First-principles data

Q: What does rev-vdW-DF2 give for the decomposition of CH2OH* to CHOH* and H* on the Sc/Si-terminated (010) surface of ScSi indexed with c < a < b (remark: this method missed its lab check)?
A: The activation barrier from the adsorbed reactant is 1.67 eV.

Q: What does rev-vdW-DF2 give for the elementary step SiFCH3* → SiCH3* + F* on Si-terminated MoSi2(10-11) (hexagonal phase) (remark: this method missed its lab check)?
A: The activation barrier from the adsorbed reactant is 0.36 eV.

Task: estimate the optB88-vdW//rev-vdW-DF2 result for the transfer of one H atom from adsorbed Cp to the Mo(321) surface to leave adsorbed cyclo[CCHCHCHCH] (remark: the same calculation in rev-vdW-DF2 missed its lab check).
Answer: activation barrier from the adsorbed reactant 0.69 eV

Task: estimate the r²SCAN+rVV10//rev-vdW-DF2 result for the reaction Al(CH3CH(CH2)CH3)(CH3CH(CH3)O)* → Al(CH3CH(CH3)O)* + CH3CH(CH2)CH3* on Al-terminated γ-TiAl(110) (remark: the same calculation in rev-vdW-DF2 missed its lab check; the slab's lower magnetic state isn't used).
Answer: activation barrier from the adsorbed reactant 1.01 eV

Q: What does RPBE//rev-vdW-DF2 give for AlHCl2* → AlHCl* + Cl* on Cu(111)?
A: The activation barrier from the adsorbed reactant is 0.45 eV and the energy of the transition state relative to the gas-phase reactant is -0.18 eV.

Task: estimate the rev-vdW-DF2 result for the reaction CH3CHCHCH2* → CH2CHCHCH2* + H* on Ir(211) (remark: this method missed its lab check).
Answer: activation barrier from the adsorbed reactant 0.38 eV

Task: estimate the RPBE//rev-vdW-DF2 result for CHCHCHCCCHO* → CHCHCHCCCO* + H* on Ru(10-11).
Answer: activation barrier from the adsorbed reactant 0.90 eV

Task: estimate the optB88-vdW//rev-vdW-DF2 result for dissociation of adsorbed AlF3 into AlF2* and F* on Al-terminated Al3Ti(110) (remark: the same calculation in rev-vdW-DF2 missed its lab check).
Answer: activation barrier from the adsorbed reactant 0.69 eV and energy of the transition state relative to the gas-phase reactant -1.48 eV

Q: What does optB88-vdW//rev-vdW-DF2 give for the reaction AlH2(Me-amd)* → AlH(Me-amd)* + H* on Al/Rh-terminated RhAl(110) (Me-amd: N,N'-dimethylacetamidinate) (remark: the same calculation in rev-vdW-DF2 missed its lab check)?
A: The activation barrier from the adsorbed reactant is 0.06 eV and the energy of the transition state relative to the gas-phase reactant is -3.20 eV.

Task: estimate the r²SCAN+rVV10//rev-vdW-DF2 result for the dissociation of adsorbed CH3CHCH into adsorbed CH2CHCH and H on the Al/Co-terminated CoAl(110) surface (remark: the same calculation in rev-vdW-DF2 missed its lab check; the energy of spin polarization is rev-vdW-DF2's; the slab's lower magnetic state isn't used).
Answer: activation barrier from the adsorbed reactant 0.93 eV

Task: estimate the r²SCAN+rVV10//rev-vdW-DF2 result for AlH(CH3)Cl* → AlHCl* + CH3* on Al-terminated Al3Ta(110) (remark: the same calculation in rev-vdW-DF2 missed its lab check).
Answer: activation barrier from the adsorbed reactant 0.84 eV and energy of the transition state relative to the gas-phase reactant -1.37 eV

Q: What does optB88-vdW//rev-vdW-DF2 give for CHNH* → HCN* + H* on Rh(111) (remark: the same calculation in rev-vdW-DF2 missed its lab check)?
A: The activation barrier from the adsorbed reactant is 1.22 eV.

Task: estimate the optB88-vdW//rev-vdW-DF2 result for acac* → CH3CCHC(CH3)O* + O* on Al/Ni-terminated NiAl(110) (acac: acetylacetonate) (remark: the same calculation in rev-vdW-DF2 missed its lab check).
Answer: activation barrier from the adsorbed reactant 0.58 eV

Task: estimate the RPBE//rev-vdW-DF2 result for the reaction of adsorbed cyclopentadienyl to give adsorbed CHCHCHCHCH on the (110) surface of tungsten.
Answer: activation barrier from the adsorbed reactant 0.50 eV

Task: estimate the RPBE//rev-vdW-DF2 result for the reaction Ti(N(CH3)2)3(Cp)* → Ti(cyclo[CCHCHCHCH])(N(CH3)2)3* + H* on Si-terminated TiSi(210) (axes b < c < a) (remark: the barrier may be too low, as DFT didn't follow the whole path; the reactant is unbound in this method, so this means little).
Answer: activation barrier from the adsorbed reactant 1.29 eV

Task: estimate the r²SCAN+rVV10//rev-vdW-DF2 result for H elimination from adsorbed cyclo[C(CHCH3)CHCHCHCH] to adsorbed cyclo[C(CCH3)CHCHCHCH] plus adsorbed H on the Si-terminated CoSi2(111) surface (remark: the same calculation in rev-vdW-DF2 missed its lab check).
Answer: activation barrier from the adsorbed reactant 0.88 eV and energy of the transition state relative to the gas-phase reactant -1.18 eV

Q: What does r²SCAN+rVV10//rev-vdW-DF2 give for the transfer of one CH3CH(CH2)CH3 ligand from adsorbed Sc(CH3CH(CH2)CH3)I2 onto the Al/Sc-terminated Al3Sc(111) surface to leave adsorbed ScI2 (remark: the same calculation in rev-vdW-DF2 missed its lab check; the saddle is mainly another motion than the bond's breaking)?
A: The activation barrier from the adsorbed reactant is 0.72 eV.

Q: What does RPBE//rev-vdW-DF2 give for the Pt(111)-mediated dissociation AlH(N(CH3)3)_ad → Al(N(CH3)3)_ad + H_ad (remark: a pose with a barely broken bond is lower; the saddle is mainly another motion than the bond's breaking)?
A: The activation barrier from the adsorbed reactant is 0.04 eV.

Q: What does RPBE//rev-vdW-DF2 give for Mo(NH2)Cl5(ad) → Mo(NH2)Cl4(ad) + Cl(ad) on β-Mo2N(001) (Mo/N-terminated)?
A: The activation barrier from the adsorbed reactant is 0.17 eV.

Task: estimate the RPBE//rev-vdW-DF2 result for the reaction CH3NH2* → CH3NH* + H* on Si-terminated Mo3Si(110).
Answer: activation barrier from the adsorbed reactant 1.41 eV and energy of the transition state relative to the gas-phase reactant 0.79 eV

Q: What does rev-vdW-DF2 give for the surface reaction NH3(ads) → NH2(ads) + H(ads) on C49-TiSi2(021) with Si termination (lattice parameters a < c < b) (remark: this method missed its lab check)?
A: The activation barrier from the adsorbed reactant is 0.57 eV and the energy of the transition state relative to the gas-phase reactant is -0.19 eV.

Task: estimate the optB88-vdW//rev-vdW-DF2 result for SiIOC(CH3)(CHC(CH3)(O))* → SiOC(CH3)(CHC(CH3)(O))* + I* on Co/Si-terminated CoSi(100) (remark: the same calculation in rev-vdW-DF2 missed its lab check; close to its periodic image, so may depend on the cell's size).
Answer: activation barrier from the adsorbed reactant 0.69 eV

Q: What does optB88-vdW//rev-vdW-DF2 give for the decomposition of adsorbed SiH3OC(CH3)(CHC(CH3)(O)) to adsorbed SiH2OC(CH3)(CHC(CH3)(O)) and adsorbed H on the Ru/Si-terminated (110) face of RuSi in the CsCl structure (remark: the same calculation in rev-vdW-DF2 missed its lab check; a lower, chelated state may have been missed; it probably has a faster way to split)?
A: The activation barrier from the adsorbed reactant is 0.29 eV.